DFT results

PBEsol run on AgLaO2 [#166], in the KLaO2 lattice finished: electron effective mass = 0.35 m_e
PBEsol run on GaAl3As3Sb [#44] (remark: doubtful: the gap is so narrow that the bands may be inverted) finished: electron effective mass = 0.09 m_e
PBEsol run on Sr2ScTaO6 [#123], +5.4% [110]/[001] shear strain (remark: doubtful) finished: electron effective mass = 0.43 m_e
PBE run on SnGeCO [#160] (remark: doubtful: the gap is so narrow that the bands may be inverted) finished: electron effective mass = 0.23 m_e
PBE run on Sc2InAlN4 [#8] finished: electron effective mass = 0.53 m_e
PBEsol run on SiGe3O8 [#71] finished: electron effective mass = 0.28 m_e
PBE+D3(BJ) run on LiInPI [#160] finished: electron effective mass = 0.38 m_e
PBEsol run on Al4PAs2Sb [#8] (remark: doubtful) finished: electron effective mass = 0.31 m_e